- TiMoCN (space group P4/mmm, #123): PET-OMAD-S (machine-learned potential) bulk modulus 262 GPa